When Mg2HgTe3 (space group Cc) is calculated with HSE, the calculated minimum direct band gap is 2.07 eV and the calculated band gap with SOC is 1.79 eV. When Na2ZnSnS4 (I-4) is measured, the band gap is 3.1 eV (tetragonal). When Na2ZnSnS4 (space group I-4) is calculated with HSE, the calculated minimum direct band gap is 3.13 eV. When rhombohedral BiRbTe2 (space group R-3m) is calculated with HSE, the calculated minimum direct band gap is 1.85 eV and the calculated band gap with SOC is 0.81 eV. We ran HSE on Ge2As2Se5 (space group P-3m1) and found that its calculated minimum direct band gap is 0.60 eV and its calculated band gap with SOC is 0.53 eV. Experimentally, As2Te2Se (amorphous) has an optical gap of 1.2 eV (absorption gap extrapolated to 0 K). When As2Te2Se (space group R-3m) is calculated with HSE, the calculated minimum direct band gap is 0.75 eV and the calculated band gap with SOC is 0.50 eV. We ran HSE on monoclinic As2Ba2Ge (space group P2_1/c) and found that its calculated minimum direct band gap is 1.18 eV and its calculated band gap with SOC is 0.90 eV. When tetragonal AlCuTe4Zn2 (space group I-42m) is calculated with HSE06+D3, the calculated minimum direct band gap is 2.41 eV, the calculated band gap with SOC is 2.16 eV, the calculated density is 5.64 g cm⁻³ and the energy above the convex hull of competing phases is 1 meV per atom. We ran HSE on SrCaSi (space group Pnma) and found that its calculated minimum direct band gap is 0.84 eV and its calculated band gap with SOC is 0.83 eV. We ran HSE on HgBe2Te3 (space group Cc) and found that its calculated minimum direct band gap is 2.29 eV. We ran HSE on tetragonal Br4PdTl2 (space group P4/mmm) and found that its calculated minimum direct band gap is 2.04 eV. When BiCuTe2 (space group Pnma) is calculated with HSE, the calculated minimum direct band gap is 1.09 eV and the calculated band gap with SOC is 0.42 eV. We ran HSE on monoclinic Cu2SSe3SiZn (space group Cm) and found that its calculated minimum direct band gap is 1.78 eV. When orthorhombic K2Mg3P4Si (space group C222) is calculated with HSE, the calculated minimum direct band gap is 2.48 eV. When trigonal Y2O2Se (yttrium oxyselenide) (space group P-3m1) is calculated with HSE, the calculated minimum direct band gap is 3.40 eV and the calculated band gap with SOC is 3.04 eV. When tetragonal Ga4GeSb2Te (space group I-42m) is calculated with HSE, the calculated minimum direct band gap is 0.90 eV and the calculated band gap with SOC is 0.68 eV. We ran HSE on triclinic Ba4N4Ti (space group P-1) and found that its calculated minimum direct band gap is 1.69 eV and its calculated band gap with SOC is 1.67 eV.